{"compound": "AlN(0001) surface with three F atoms per four surface Al atoms", "system": "surface Al atom (bonded to 3 N, and to Br of the adsorbate; 1.7 Å below the adsorbate-free surface's top heavy atom) beside reacted HBr (split into Br (on Al) and H (on F)), at a coverage of 1.00/nm²", "method": "r²SCAN ΔSCF on r²SCAN+rVV10 geometries", "remark": "its lab check passed, but had no case like this; the slab has an unscreened polarization field; the slab's own field lowers the top's lines by roughly 0.55 eV against the substrate's; its calibration, in a metal, may not carry over; other products may be lower", "core-level Al 2p3/2 binding energy (from the vacuum level of the adsorbate-free surface, calibrated to one measured line) [eV]": 80.31}
{"compound": "amorphous In-Ga-Zn-O (In:Ga:Zn = 5:1:6)", "system": "O atom (bonded to 3 In and 1 Ga; 2.83 Å from the defect) at interstitial H (charge -1; as H on metal; nearest metals In at 1.8 Å, In at 1.9 Å, In at 2.8 Å, Ga at 3.1 Å and In at 3.5 Å)", "method": "r²SCAN", "remark": "not checked against measurements; a learned potential made the glass; usually not the lowest form at this charge; includes a lasting rearrangement of the glass; without the cell's charged background, about 0.2 eV higher per unit of positive charge; with the core hole its sign may differ", "initial-state O 1s binding-energy shift (relative to its element's mean in the defect-free film) [eV]": -0.22, "initial-state O 1s binding-energy shift (relative to the same atom without the defect) [eV]": -0.40}
{"compound": "Ni₂Si", "space_group": "#62", "system": "Hf-for-Si substitution (Hf_{Si}), element-rich limits at μi = μi(pure element) or where a vacancy formation energy reaches zero, other compounds neglected", "method": "r²SCAN", "remark": "not checked against measurements", "solution energy (Ni-rich, Hf from bulk Hf) [eV]": -0.55, "solution energy (Si-rich, Hf from bulk Hf) [eV]": 1.03}
{"compound": "F-covered Si(100)-p(2×1) with all dimers doubly occupied (one F per dimer Si)", "system": "F atom (in C5H2F6O2; bonded to C; F-C 1.33 Å; one of 3 alike) of reacted hexafluoroacetylacetone (enol) (inserted into a surface Si-Si bond), at a coverage of 0.85/nm²", "method": "r²SCAN ΔSCF on r²SCAN+rVV10 geometries", "remark": "not checked against measurements; other products may be lower", "core-level F 1s binding-energy shift (relative to F bonded to C in gaseous Hhfac, a mean over 3 such atoms) [eV]": -0.81, "initial-state part of the F 1s shift (relative to F bonded to C in gaseous Hhfac, a mean over 3 such atoms) [eV]": 0.60, "final-state (screening) part of the F 1s shift (relative to F bonded to C in gaseous Hhfac, a mean over 3 such atoms) [eV]": -1.41}
{"compound": "Cr/Ag(100) (single adatom)", "method": "r²SCAN+rVV10", "distance to the nearest Ag atom (at the easiest hop's saddle) [Å]": 2.65, "height above the clean surface's outermost atom (at the easiest hop's saddle) [Å]": 2.12, "Bader charge (at the easiest hop's saddle) [e]": 0.41, "magnitude of its Hirshfeld spin moment (at the easiest hop's saddle) [μB]": 4.94}
{"compound": "hydroxylated α-Al2O3(1-102), with 4.1 terminal OH and 4.1 bridging OH per nm², after adsorbing 6.6 HF per nm²", "system": "1.22 nm² cell", "method": "r²SCAN+rVV10", "remark": "a rebuilt layer, which a real surface needn't reach; the starting surface has a lower form", "mean Bader charge (added H bonded to 1 O) [e]": 0.62, "mean H-O bond length (added H bonded to 1 O) [Å]": 0.974}
{"compound": "gas-phase addition reaction between W((CH₃)₃CN)2(N(CH₃)₂)2 and N₂H₄ that gives W((CH₃)₃CNH)((CH₃)₃CN)(N(CH₃)₂)2(NH₂NH)", "method": "r²SCAN-D4//ωB97X-D3(BJ)", "remark": "not checked against measurements", "reaction enthalpy at 298 K [kJ/mol]": -18.4}
{"compound": "α-cristobalite SiO₂(101) slab with 4.9 single Si–OH groups per square nanometer of surface", "system": "reaction O-Si(SiCl3)Cl2* + H2 → O-SiH(SiCl3)Cl* + HCl (co-reactant's ligand exchange; following O-H* + Si2Cl6 → O-Si(SiCl3)Cl2* + HCl; the grafted Si is bonded to one O of the surface; SiCl3 = trichlorosilyl), calculated in a cell of 1.63 square nanometers", "method": "r²SCAN+rVV10", "H-Cl distance at the transition state (a bond that the reaction forms) [Å]": 1.85, "Si-H distance at the transition state (a bond that the reaction forms) [Å]": 1.74, "H-H distance at the transition state (a bond that the reaction breaks) [Å]": 0.85, "Si-Cl distance at the transition state (a bond that the reaction breaks) [Å]": 2.65, "lower bound on the transition state's imaginary frequency [cm-1]": 446}
{"compound": "amorphous In-Ga-Zn-O (In:Ga:Zn = 3:1:1)", "system": "O atom (bonded to 3 In and 1 Ga; 2.59 Å from the defect) at an O vacancy with one H 2.8 Å away (charge -1; as H on metal; the missing O was bonded to 3 In and 1 Ga; the metals nearest to the vacant site are Ga at 1.4 Å, In at 2.0 Å, In at 2.5 Å, In at 3.6 Å and Ga at 3.9 Å)", "method": "LAK on r²SCAN geometries", "remark": "such values missed their lab check; a learned potential made the glass; metals trap two of the electrons, and in HSE06 such forms are almost never as stable as charge +1", "quadrupole coupling C_Q of ¹⁷O [MHz]": 2.64}
{"compound": "thermal atomic layer deposition of Pt on Pt(111) using Pt(CH₂CHCH₂)₂, CH₃CH₂I and H₂, pulsed in that order", "system": "doses: 10 Pa for 2 s then 100 Pa for 10 s then 100 Pa for 10 s, with 5 s purges", "method": "a mean-field microkinetic model on rev-vdW-DF2 (worse than guessing on published processes)", "remark": "this model missed its lab check; the precursor already loosens a ligand as it lands; the model has no sink for the precursor's carbon, so any that stays limits growth; by-products leave only because the model's crowding weakens their binding; unlimited, CVD-like growth from an endless supply of gas, with solid C favoured", "net Pt growth per cycle (100 °C) [atoms/nm²]": 57, "net Pt growth per cycle (200 °C) [atoms/nm²]": 16000, "net Pt growth per cycle (400 °C) [atoms/nm²]": 20}
{"compound": "pristine Ir(111)", "system": "band of the antisymmetric Ga-C stretch of CH3 bonded to Ga (one mode per cell) at the reacting site after the step GaMe3 → GaMe2* + Me*, cell covering 1.0 square nanometres", "method": "rev-vdW-DF2", "remark": "not checked against measurements; the product may have lower forms", "infrared intensity (per cell, field normal to the surface) [km/mol]": 0.1}
{"compound": "amorphous In-Ga-Zn-O (In:Ga:Zn = 1:3:2)", "system": "O atom (bonded to 2 Ga and 1 Zn; 2.78 Å from the defect) at an O vacancy with one H 3.6 Å away (charge -1; as H on metal; the missing O was bonded to 1 Ga and 3 Zn; the metals nearest to the vacant site are Zn at 1.2 Å, Ga at 1.6 Å, Zn at 2.4 Å, Ga at 3.0 Å and Ga at 3.5 Å)", "method": "r²SCAN", "remark": "not checked against measurements; a learned potential made the glass; metals trap two of the electrons, and in HSE06 such forms are almost never as stable as charge +1; without the cell's charged background, about 0.2 eV higher per unit of positive charge; with the core hole its sign may differ", "initial-state O 1s binding-energy shift (relative to its element's mean in the defect-free film) [eV]": -0.50, "initial-state O 1s binding-energy shift (relative to the same atom without the defect) [eV]": -0.54}
{"compound": "the aqueous cleavage of the Ga-N bond of Ga(NH2)2(NH3)-NHGa(NH2)2(NH3) (a cluster model of GaN) by HF", "system": "3 further explicit waters, etchant at 1 mol/L, a path on which the metal first binds the new group", "method": "LC-ωPBE-D3(BJ)/SMD//B3LYP-D4", "remark": "this method missed its lab check; the change with temperature is unreliable; the metal has fewer neighbors than in many solids, so may react far more easily than its film; the metal may hold too few waters; ωB97M-V's barriers on metals are below measured ones; forms with a further bridge, which can be much lower, were left out", "log10 of the Eyring rate per bond in s⁻¹ (80 °C, 1 mol/L of etchant)": 2.5}
{"compound": "amorphous In-Ga-Zn oxide (In:Ga:Zn = 4:1:1)", "system": "Zn atom (neighbours O at 1.92, 2.06 and 2.13 Å; H at 1.56 Å; nearest metal Ga at 2.93 Å; 1.56 Å from the defect) at interstitial H (charge -1; as H on metal; nearest metals Zn at 1.6 Å, In at 2.4 Å, Ga at 2.9 Å, In at 3.0 Å and In at 3.0 Å)", "method": "HSE06 ΔSCF on r²SCAN geometries", "remark": "not checked against measurements; a learned potential made the glass; usually not the lowest form at this charge; without the cell's charged background, about 0.2 eV higher per unit of positive charge", "core-level Zn 2p binding-energy shift (relative to its element's mean in the defect-free film) [eV]": -0.25}
{"compound": "pristine Al(111) surface", "system": "reaction C5H5* + H* → CpH (ligand's removal by adsorbed hydrogen; following CpH → C5H5* + H*), cell cross-section 1.10 nm² parallel to the surface", "method": "r²SCAN+rVV10", "H-C distance at the transition state (a bond that the reaction forms) [Å]": 1.65, "H-Al distance at the transition state (a bond that the reaction breaks, shorter of two) [Å]": 1.73, "H-Al distance at the transition state (a bond that the reaction breaks, longer of two) [Å]": 3.35, "C-Al distance at the transition state (a bond that the reaction breaks) [Å]": 2.95, "lower bound on the transition state's imaginary frequency [cm-1]": 803}
{"compound": "substitutional Bi on the Ni site in amorphous Ni₅₀Zr₅₀", "system": "averaged over sites", "method": "PBEsol on r²SCAN geometries", "remark": "not checked against measurements; a learned potential made the glass; only 1 site gave a value; sites were chosen for an easy hop of the host's atom", "binding energy to a neighbouring Ni vacancy (positive if they attract) [eV]": 0.18, "barrier to hop into a neighbouring Ni vacancy [eV]": 0.43}